Calculated properties

[PBEsol] C1 Ge1 Si6 in #25, neutral point defect v_{C}, 32-atom host supercell, chemical potentials taken from the elemental phases: formation energy = 0.37 eV
[PBEsol] MnRh4CuGa2 in P4/mmm (remark: not the ground state): density of states within about 0.4 eV of the Fermi level = 0.714 states/eV per atom, spin polarisation near the Fermi level = 34.09 %, largest spin moment on one atom = 3.309 μB